DFT results

## Bi4BaO6Br2 in I4/mmm
HSE12s results
remark: doubtful
N(E) within ~0.4 eV of E_F: 0.110 states/eV per atom

## ordered GaSe0.5S0.5 in R3m, freestanding sheet, 1-layer slab
PBE0@PBE results
remark: doubtful
VBM depth below vacuum: 6.7 eV

## TiS in P-6m2, Te dopant on a S site, sublattice concentration 1/27
DFT (r2SCAN) results
N(E) within ~0.4 eV of E_F: 0.288 states/eV per atom

## GaSn2Bi in I-42d, (110) surface, 9.1 Å film
WC results
N(E) within ~0.2 eV of E_F: 0.214 states/eV per atom

## ScYS3 in Cmcm
hybrid DFT (HSE06) results
lowest photon energy hν with α ≥ 10 μm⁻¹: 3.268 eV
optical reflectivity at a wavelength of 589 nm: 24.05 %
refractive index n (λ = 589 nm): 2.925
extinction coefficient k at 589 nm: 0.005
refractive index n (λ = 193 nm): 2.427
extinction coefficient k at 193 nm: 1.885

## TaAgS3 in Cmcm, Au dopant on an Ag site, sublattice concentration 1/6
DFT (r2SCAN) results
ΔE_sub: 0.3 eV

## AuRh2Mg8 in P-1, neutral Mg vacancy (next to 1 Au, 6 Mg and 3 Rh), supercell size: 33 atoms
DFT (r2SCAN) results
mean outward NN displacement Δr around the defect: -0.235 angstrom
max. displacement of host atoms: 2.315 angstrom

## Al2CuCoIr2Ti2 in P-4m2
DFT (r2SCAN) results
cell length a: 4.262 angstrom
c: 6.033 angstrom

## Cd3Zn4SSe6 in Cm
DFT-PBEsol results
formation energy per atom: -0.6 eV/atom

## ordered Cd0.5Zn0.5S0.625Te0.375 in P3m1, neutral Zn-on-Te antisite (next to 3 Cd and 1 Zn), supercell size: 48 atoms
hybrid DFT (HSE06) results
mean outward NN displacement Δr around the defect: -0.172 angstrom
max. displacement of host atoms: 0.427 angstrom

## In2S3 in R-3c, Ag dopant on an In site, sublattice concentration 1/16
DFT (LDA) results
net μ_spin per cell: 1.999 μB
largest atomic spin magnetic moment: 0.326 μB

## zinc blende ZnS in F-43m, Nb dopant on a Zn site, sublattice concentration 1/16
DFT-PBEsol results
net μ_spin per cell: 1.074 μB
largest atomic spin magnetic moment: 0.533 μB